HfTiS4 (P-3m1), 2 + 2 superlattice by r²SCAN+D3(BJ) => ΔE_f -1.51 eV atom⁻¹
ordered Na2Si0.5Ge0.5O3 (Cm), (1+1) SL by DFT-PBEsol => ΔE_f -2.10 eV atom⁻¹